HSE06 ΔSCF on r2SCAN+rVV10 geometries gives a surface Ti atom (bonded to 5 O, and to Cl of the adsorbate; 0.8 Å below the adsorbate-free surface's top heavy atom; one of 2 alike) beside reacted SiHCl3 (split into Cl2HSi (on O and Ti) and Cl (on Ti)) on clean anatase TiO$_{2}$(101) surface (adsorbate coverage of 0.86 per nm²) (remark: its lab check passed, but had no case like this; its calibration, in a metal, may not carry over; other products may be lower; less sure for a transition metal in a compound) a Ti 2p3/2 binding energy (referenced to the vacuum level of the adsorbate-free surface, calibrated to one measured line) of 463.48 eV.

transition-state theory on r2SCAN+rVV10 with RPBE's prefactor predicts that a single Zr adatom at a close-packed step of fcc Co(100) (remark: this method missed its lab check on barriers) has a per-path rate constant for adatom hopping on the terrace at 25 °C of 8.2e+07 s⁻¹, a per-path rate constant for adatom hopping on the terrace at 100 °C of 6e+08 s⁻¹, a per-path rate constant for adatom hopping on the terrace at 250 °C of 5.7e+09 s⁻¹ and a per-path rate constant for adatom hopping on the terrace at 400 °C of 2e+10 s⁻¹.

rev-vdW-DF2 gives an ordered monolayer of the aminosilane C8H21NSi (O-H* + R-SiMe2(NMe2) → O-SiMe2R* + HNMe2, R = butyl) on hydroxylated monoclinic HfO2(-111), with 2.3 terminal OH and 2.3 bridging OH per nm² (2.29 molecules per nm², 1 per cell) (remark: not checked against measurements) a reaction energy per molecule relative to the uncoated surface and gas-phase molecules (negative = favorable) of -1.18 eV and a reaction energy per unit area relative to the uncoated surface and gas-phase molecules (negative = favorable) of -2.7 eV/nm².

LDA on r2SCAN+rVV10 geometries predicts that a freestanding ZrO$_{2}$ membrane with (001) faces and 6 cation layers, derived from the antipolar orthorhombic Pbca polymorph (indexed on a 10.1 × 5.3 × 5.1 Å cell, clean surfaces, 1 Ti substituting for Zr per 53 Å² cell, dopants in the subsurface cation layer) (remark: the same calculation in r2SCAN+rVV10 missed its lab check; includes a lasting rearrangement of the host) has a segregation energy, E(Ti at this site) − E(Ti at film center) of -0.158 eV per Ti.

r2SCAN + one-dimensional multiphonon theory with HSE06 coupling gives O on As's site in zinc-blende GaAs (space group F-43m) (net spin 0 μB at charge +1 and 1 μB at charge 0) (remark: one charge is never the lowest (negative U); from an extrapolated curve; such values missed their lab check badly, and real capture can be far faster) a direct multiphonon hole capture cross-section at 300 K, charge state 0 of 2e-16 cm².

transition-state theory on HSE06-D3(BJ)//r2SCAN+rVV10 with a ωB97M-V cluster correction gives the reaction O-As(NMe2)2* + H2O → O-As(NMe2)(OH)* + HNMe2 (co-reactant's ligand exchange; following O-H* + As(NMe2)3 → O-As(NMe2)2* + HNMe2; the grafted As is bonded to one O of the surface) on α-cristobalite SiO$_{2}$(101) with a single-silanol density of 4.9 nm⁻² (A$_{cell}$ = 1.63 nm²) (remark: r2SCAN+rVV10 missed its lab check on barriers) a common logarithm of the rate coefficient in s⁻¹ for reaction from the adsorbed state at T = 300 °C of 2.0 and a common logarithm of the rate coefficient in s⁻¹ for reaction from the adsorbed state at T = 400 °C of 3.5.

r2SCAN+rVV10 predicts that the etch step (*N)2SiF2 + HF(g) + HF(g) → (*N)SiF3 + *NH + HF(g) (HF breaking the Si-N back bond, with a second HF as the proton's relay; once the site has reacted with 1 HF) on amorphous Si$_{3}$N$_{4}$ with NH$_{2}$ and NH surface densities of 4.3 and 4.3 nm⁻² (at the Si atom initially bonded to two F (1.59, 1.61 Å) and two N (1.73, 1.75 Å), 1.73 Å bond cleaved, 1.16 nm² surface cell) (remark: not checked against measurements; a proton is already shared or passed in the adsorbed state; one patch of a glass that a learned potential made; one site of one small amorphous model; the surface is metastable, as it has a lower form) has a pre-reaction coadsorption energy of the two molecules (negative values indicate binding) of -1.69 eV.

harmonic transition-state theory on optB88-vdW//rev-vdW-DF2 predicts that the reaction Ta((CH3)3CN)(N(CH3)2)3(NH3)* → Ta((CH3)3CN)(N(CH3)2)2(NH3)* + N(CH3)2* on N-terminated ε-TaN(10-11) (remark: the same calculation in rev-vdW-DF2 missed its lab check on barriers) has a log10(k$_{rev}$/s⁻¹) at 300 °C, per site at unit coverages of -7.3.

HISS predicts that near-interface C_O plus H in an a-Al$_{2}$O$_{3}$/a-InGa$_{3}$Zn$_{2}$O$_{8}$ stack (1.8 Å into the a-InGa$_{3}$Zn$_{2}$O$_{8}$ from interface 1) (remark: one site in one model; includes a wider rearrangement of the stack; an unsure charge correction; its depth differs with its charge; the passivant doesn't stay bonded at the defect; not checked against measurements) has a ΔE$_{pass}$ relative to H$_{2}$ molecules, E$_{F}$ at mid-gap of a-InGa$_{3}$Zn$_{2}$O$_{8}$ (negative = exothermic) of -1.28 eV.

binary-encounter-Bethe (BEB) theory on G0W0 levels//ωB97X-D3(BJ) gives gaseous BEt2Cl (name: chlorodiethylborane) (remark: not checked against measurements) a total electron ionization cross section at 12 eV of 0.174 Å², a total electron ionization cross section at 15 eV of 1.93 Å², a total electron ionization cross section at 20 eV of 6.07 Å², a total electron ionization cross section at 30 eV of 12.0 Å², a total electron ionization cross section at 50 eV of 16.6 Å² and a total electron ionization cross section at 70 eV of 17.5 Å².

harmonic transition-state theory on RPBE//rev-vdW-DF2 gives the reaction Co(iPr-dad)2* → Co(CH3CH(CH3)NCHCNCH(CH3)CH3)(iPr-dad)* + H* on Co/Si-terminated CoSi(100) precovered with 10.2 H per nm² (1.56 nm² cell, iPr-dad: 1,4-diisopropyl-1,4-diazabutadiene) (remark: any barrier to entering the layer is left out; may be too fast, as any rise to the separated fragments isn't counted) a common logarithm of the reaction probability per surface collision from the gas phase at 300 °C, layer blocking not included of -30.3.

RPBE gives manganese substituted for silicon at the coincidence interface between silicon-terminated CoSi$_{2}$(111) and nitrogen-terminated WC-structured TaN(0001) (1 solute per 0.86 nm², 7:12 surface unit cell match, twist angle 10.9°, TaN strain -2.2% and -2.2%) (remark: the same calculation in r2SCAN missed its lab check; an idealized interface, with no sites tried inside the TaN; a lower structure may exist; the clean interface may be only metastable; the conductor would break within itself first; the fracture surfaces are metastable) a Rice-Wang strengthening energy per solute atom (positive = strengthening, negative = embrittling), solute remaining on the CoSi$_{2}$ surface of -0.05 eV.